{"compound": "amorphous Ga-Zn-O with Ga:Zn = 2:1", "system": "Ga atom (bonded to 4 O at 1.78 to 1.90 Å) (the higher in coupling of 2 such), quenched sample no. 7, free of defects", "method": "HSE06 on r²SCAN geometries", "remark": "such values missed their lab check; a learned potential made the glass; the sign means little, as η is near 1", "C_Q(⁷¹Ga) [MHz]": 31.8}
{"compound": "amorphous Ga-Zn oxide (Ga:Zn = 5:1)", "system": "Ga atom (bonded to 4 O; 3.92 Å from the defect) at an O vacancy holding two H (charge 0; as two H on metals; the missing O was bonded to 3 Ga; nearest metals Ga at 1.7 Å, Ga at 1.9 Å, Ga at 2.0 Å, Ga at 3.2 Å and Zn at 3.2 Å)", "method": "DFT (r2SCAN)", "remark": "such values missed their lab check; a learned potential made the glass; includes a lasting rearrangement of the glass", "C_Q(⁷¹Ga) [MHz]": -7.2, "asymmetry parameter η of the electric field gradient tensor": 0.85}
{"compound": "amorphous Ga-Zn-O with Ga:Zn = 1:2", "system": "Ga atom (bonded to 5 O at 1.85 to 2.06 Å), quenched sample no. 5, free of defects", "method": "DFT (r2SCAN)", "remark": "such values missed their lab check; a learned potential made the glass", "C_Q(⁷¹Ga) [MHz]": 12.5, "asymmetry parameter η of the electric field gradient tensor": 0.60}
{"compound": "amorphous Ga-Zn oxide (Ga:Zn = 1:1)", "system": "Ga atom (bonded to 5 O; 3.95 Å from the defect) at an O vacancy holding one H (charge +1; as H on metal; the missing O was bonded to 1 Ga and 3 Zn; nearest metals Zn at 1.9 Å, Zn at 1.9 Å, Ga at 2.0 Å, Zn at 2.4 Å and Zn at 3.7 Å)", "method": "DFT (r2SCAN)", "remark": "such values missed their lab check; a learned potential made the glass", "C_Q(⁷¹Ga) [MHz]": 20.7, "asymmetry parameter η of the electric field gradient tensor": 0.82}
{"compound": "amorphous oxide with a metal composition of In:Ga:Zn = 1:4:1", "system": "Ga atom (bonded to 5 O; 3.48 Å from the defect) at an O vacancy holding one H (charge +1; as H on metal; the missing O was bonded to 3 Ga and 1 Zn; nearest metals Ga at 1.8 Å, Ga at 2.0 Å, Ga at 2.4 Å, Zn at 2.6 Å and Ga at 3.6 Å)", "method": "LAK on r²SCAN geometries", "remark": "such values missed their lab check; a learned potential made the glass", "C_Q(⁷¹Ga) [MHz]": 15.3}
{"compound": "amorphous In-Ga-O with In:Ga = 2:1", "system": "Ga atom (with a share of the trapped electrons; neighbours O at 1.87, 1.91 and 1.93 Å; nearest metal In at 2.93 Å; 1.49 Å from the defect) at an O vacancy (charge 0; the missing O was bonded to 1 In and 2 Ga; nearest metals Ga at 1.5 Å, In at 2.1 Å, Ga at 2.1 Å, In at 3.0 Å and In at 3.5 Å)", "method": "LAK on r²SCAN geometries", "remark": "such values missed their lab check; a learned potential made the glass", "C_Q(⁷¹Ga) [MHz]": 20.0, "asymmetry parameter η of the electric field gradient tensor": 0.76}
{"compound": "amorphous In-Ga-O with In:Ga = 1:1", "system": "Ga atom (bonded to 4 O; 3.66 Å from the defect) at an O vacancy with one H 2.1 Å away (charge -1; as H on metal; the missing O was bonded to 2 In and 1 Ga; the metals nearest to the vacant site are Ga at 1.6 Å, In at 2.0 Å, In at 2.2 Å, In at 3.7 Å and Ga at 3.7 Å)", "method": "DFT (r2SCAN)", "remark": "such values missed their lab check; a learned potential made the glass; it may ionize in a larger cell; metals trap two of the electrons, and in HSE06 such forms are almost never as stable as charge +1; the sign means little, as η is near 1", "C_Q(⁷¹Ga) [MHz]": 21.2, "asymmetry parameter η of the electric field gradient tensor": 0.95}
{"compound": "non-crystalline Ga2O3", "system": "Ga atom (bonded to 4 O; 2.57 Å from the defect) at interstitial H (charge +1; as a hydroxyl; nearest metals Ga at 2.4 Å, Ga at 2.4 Å, Ga at 2.5 Å, Ga at 2.5 Å and Ga at 2.6 Å)", "method": "LAK on r²SCAN geometries", "remark": "such values missed their lab check; a learned potential made the glass", "C_Q(⁷¹Ga) [MHz]": 13.4}
{"compound": "amorphous In-Ga-O with In:Ga = 1:2", "system": "Ga atom (bonded to 4 O at 1.83 to 1.89 Å), quenched sample no. 5, free of defects", "method": "DFT (r2SCAN)", "remark": "such values missed their lab check; a learned potential made the glass; the sign means little, as η is near 1", "C_Q(⁷¹Ga) [MHz]": 18.0, "asymmetry parameter η of the electric field gradient tensor": 0.99}
{"compound": "amorphous oxide with a metal composition of In:Ga:Zn = 2:1:3", "system": "Ga atom (bonded to 4 O; to 5 O without the defect; 2.15 Å from the defect) at an O vacancy (charge 0; the missing O was bonded to 2 In, 1 Ga and 1 Zn; nearest metals In at 1.7 Å, Zn at 1.9 Å, Ga at 2.1 Å, In at 2.7 Å and Zn at 3.7 Å)", "method": "DFT (r2SCAN)", "remark": "such values missed their lab check; a learned potential made the glass", "C_Q(⁷¹Ga) [MHz]": 25.0, "asymmetry parameter η of the electric field gradient tensor": 0.31}
{"compound": "amorphous In-Ga oxide (In:Ga = 1:5)", "system": "Ga atom (bonded to 4 O; 3.05 Å from the defect) at an O vacancy with one H 3.2 Å away (charge -1; as H on metal; the missing O was bonded to 3 Ga; the metals nearest to the vacant site are Ga at 1.6 Å, In at 1.8 Å, Ga at 2.1 Å, Ga at 3.1 Å and Ga at 3.4 Å)", "method": "HSE06 on r²SCAN geometries", "remark": "such values missed their lab check; a learned potential made the glass; metals trap two of the electrons, and in HSE06 such forms are almost never as stable as charge +1", "C_Q(⁷¹Ga) [MHz]": -24.9}
{"compound": "amorphous oxide with a metal composition of In:Ga:Zn = 3:2:1", "system": "Ga atom (bonded to 4 O; 3.14 Å from the defect) at an O vacancy holding two H (charge 0; as two H on metals; the missing O was bonded to 2 In and 1 Ga; nearest metals Ga at 2.0 Å, In at 2.0 Å, In at 2.2 Å, Ga at 3.2 Å and Ga at 3.4 Å)", "method": "HSE06 on r²SCAN geometries", "remark": "such values missed their lab check; a learned potential made the glass", "C_Q(⁷¹Ga) [MHz]": -22.4}
{"compound": "amorphous oxide with a metal composition of In:Ga:Zn = 1:3:6", "system": "Ga atom (bonded to 4 O; 3.42 Å from the defect) at an O vacancy (charge +2; the missing O was bonded to 1 Ga and 3 Zn; nearest metals Ga at 2.0 Å, Zn at 2.1 Å, Zn at 2.7 Å, Zn at 2.8 Å and Ga at 3.4 Å)", "method": "HSE06 on r²SCAN geometries", "remark": "such values missed their lab check; a learned potential made the glass", "C_Q(⁷¹Ga) [MHz]": -12.9}
{"compound": "amorphous oxide with a metal composition of In:Ga:Zn = 2:3:1", "system": "Ga atom (bonded to 4 O; 3.39 Å from the defect) at interstitial H (charge -1; as a hydroxyl; nearest metals Ga at 2.5 Å, In at 2.6 Å, In at 2.7 Å, In at 3.0 Å and In at 3.2 Å)", "method": "LAK on r²SCAN geometries", "remark": "such values missed their lab check; a learned potential made the glass; it may ionize in a larger cell; metals trap two of the electrons, and in HSE06 such forms are almost never as stable as charge +1", "C_Q(⁷¹Ga) [MHz]": -18.4}
{"compound": "amorphous oxide with a metal composition of In:Ga:Zn = 4:1:1", "system": "Ga atom (neighbours O at 1.83, 1.89 and 1.91 Å; H at 1.60 Å; nearest metal Zn at 2.84 Å; 1.6 Å from the defect) at interstitial H (charge -1; as H on metal; nearest metals Ga at 1.6 Å, Zn at 1.8 Å, In at 2.5 Å, Zn at 2.7 Å and Ga at 3.1 Å)", "method": "LAK on r²SCAN geometries", "remark": "such values missed their lab check; a learned potential made the glass; usually not the lowest form at this charge; includes a lasting rearrangement of the glass", "C_Q(⁷¹Ga) [MHz]": 31.4, "asymmetry parameter η of the electric field gradient tensor": 0.16}
{"compound": "non-crystalline InGaZnO4", "system": "Ga atom (bonded to 4 O; 2.34 Å from the defect) at interstitial H (charge +1; as a hydroxyl; nearest metals Ga at 2.3 Å, In at 2.5 Å, Zn at 2.5 Å, In at 2.8 Å and In at 3.4 Å)", "method": "HSE06 on r²SCAN geometries", "remark": "such values missed their lab check; a learned potential made the glass; includes a lasting rearrangement of the glass", "C_Q(⁷¹Ga) [MHz]": 14.4}
{"compound": "amorphous oxide with a metal composition of In:Ga:Zn = 1:2:1", "system": "Ga atom (bonded to 4 O at 1.82 to 1.89 Å) (the 3rd highest in coupling of 3 such), quenched sample no. 6, free of defects", "method": "HSE06 on r²SCAN geometries", "remark": "such values missed their lab check; a learned potential made the glass", "C_Q(⁷¹Ga) [MHz]": -16.0}
{"compound": "amorphous oxide with a metal composition of In:Ga:Zn = 1:3:2", "system": "Ga atom (bonded to 4 O; 3.58 Å from the defect) at interstitial H (charge -1; as H on metal; nearest metals Zn at 1.7 Å, Zn at 1.7 Å, Ga at 2.6 Å, Ga at 3.0 Å and Zn at 3.6 Å)", "method": "DFT (r2SCAN)", "remark": "such values missed their lab check; a learned potential made the glass; usually not the lowest form at this charge", "C_Q(⁷¹Ga) [MHz]": 20.0, "asymmetry parameter η of the electric field gradient tensor": 0.10}